DFT results

Calculations on AuAgSn (space group Imm2, No. 44) with vdW-DF3-opt2 (remark: doubtful: it includes the strain energy of another functional's geometry) yield an enthalpy of formation of -0.05 eV per atom.
With rSCAN, we obtain for Na2RhO2F (space group P-3m1, No. 164) (remark: doubtful: it includes the strain energy of another functional's geometry) an enthalpy of formation of -1.83 eV per atom.
With r2SCAN+SOC, we obtain for K2CdGeCl6 (space group R3, No. 146) an enthalpy of formation of -1.57 eV per atom.
Calculations on SeAsPO6F2 (space group P3, No. 143) with r2SCAN+D3(BJ) yield an enthalpy of formation of -1.54 eV per atom.
With BEEF-vdW, we obtain for La2CuAuZn4Ge2 (space group Amm2) an enthalpy of formation of -0.50 eV per atom.
With LDA, we obtain for Ge3Si5 (space group I-42m) (remark: doubtful: it includes the strain energy of another functional's geometry) an enthalpy of formation of 0.01 eV per atom.
Calculations on AuPbBi (space group F-43m, No. 216) with MACE-MPA-0 (machine-learned potential) yield an enthalpy of formation of -0.08 eV per atom.
Calculations on Mg5Co (space group P4/mmm) with r²SCAN yield an enthalpy of formation of 0.13 eV per atom.
Calculations on KScSe2 (space group R-3m, No. 166) with WC yield an enthalpy of formation of -1.75 eV per atom.
With LDA, we obtain for SrAl2Se4 (space group Cccm, No. 66) (remark: doubtful: it includes the strain energy of another functional's geometry) an enthalpy of formation of -1.33 eV per atom.
With r2SCAN+rVV10, we obtain for Pb3CdSe2Te2 (space group R-3m) an enthalpy of formation of -0.55 eV per atom.
Calculations on ordered ScAl0.5Ga0.5 (space group P4/mmm, No. 123) with PBEsol yield an enthalpy of formation of -0.54 eV per atom.
With LDA, we obtain for Ge2O3 (space group R-3, No. 148) (remark: doubtful: it includes the strain energy of another functional's geometry) an enthalpy of formation of -1.76 eV per atom.
With WC, we obtain for RbNa2BN2 (space group I4/mmm, No. 139) an enthalpy of formation of -0.53 eV per atom.
Calculations on MgZnSi2As4 (space group I-4, No. 82) with PET-OMat-S (machine-learned potential) yield an enthalpy of formation of -0.23 eV per atom.
Calculations on Sn3VS7Te (space group P3m1, No. 156) with HSE06+D3(BJ) (remark: doubtful: it includes the strain energy of another functional's geometry) yield an enthalpy of formation of -0.61 eV per atom.
With rVV10, we obtain for WHf3O8 (space group P-6m2, No. 187) an enthalpy of formation of -2.57 eV per atom.
With optB88-vdW, we obtain for Ta2ZrN3 (space group Ima2, No. 46) (remark: doubtful: it includes the strain energy of another functional's geometry) an enthalpy of formation of -1.51 eV per atom.
With PET-OMat-S (machine-learned potential), we obtain for CaSnP2 (space group I-42d, No. 122) an enthalpy of formation of -0.50 eV per atom.
Experimentally, Nb2O4 (I41/a) has a formation enthalpy of -387.8 kcal/mol (298 K). Calculations on NbO2 (space group Pa-3, No. 205) with MACE-MPA-0 (machine-learned potential) yield an enthalpy of formation of -2.45 eV per atom.
Calculations on KHCl2 (space group I4/mcm, No. 140) with PBEsol yield an enthalpy of formation of -1.33 eV per atom.
With HSE06, we obtain for TiRhAg2 (space group I4/mmm) an enthalpy of formation of -0.21 eV per atom.
Calculations on CsCd4P2As (space group P4/mmm, No. 123) with SG4 yield an enthalpy of formation of -0.16 eV per atom.
With mBEEF, we obtain for wolframite-type ScNbO4 (space group P2/c) (remark: doubtful: it includes the strain energy of another functional's geometry) an enthalpy of formation of -3.38 eV per atom.
With LAK, we obtain for CaAlYZn (space group P4mm, No. 99) (remark: doubtful: it includes the strain energy of another functional's geometry) an enthalpy of formation of -0.31 eV per atom.
Calculations on CdPbSSe (space group P-6m2, No. 187) with mBEEF yield an enthalpy of formation of -0.49 eV per atom.
With HSE06, we obtain for K2HgSiSe4 (space group I-42m, No. 121) an enthalpy of formation of -0.87 eV per atom.
With LDA, we obtain for AgAs2F12 (space group P-1, No. 2) (remark: doubtful: it includes the strain energy of another functional's geometry) an enthalpy of formation of -2.06 eV per atom.
Calculations on ZrMoS4 (space group Pmmn) with r2SCAN+D3(BJ) yield an enthalpy of formation of -1.24 eV per atom.
With LDA, we obtain for HfRh2Ni (space group P4/mmm, No. 123) an enthalpy of formation of -0.70 eV per atom.
Calculations on LiCd2InTe2Se2 (space group Fmm2) with HSE06 yield an enthalpy of formation of -0.78 eV per atom.
Calculations on Ti2CoAl8 (space group P4/mmm, No. 123) with LDA yield an enthalpy of formation of -0.44 eV per atom.